Simulation summary

iridium indium bismuth oxide IrIn2BiO8 (space group Cmmm) | HSE06 hybrid DFT (remark: not the ground state; doubtful) | calculated largest spacing between adjacent energy levels near the Fermi level 1.413 eV
PdSbSe (space group P2_13), neutral carbon interstitial defect, simulation box of 24 atoms | r2SCAN meta-GGA | density of states N(E) averaged over approximately E_F ± 0.4 eV 0.424 states/eV per atom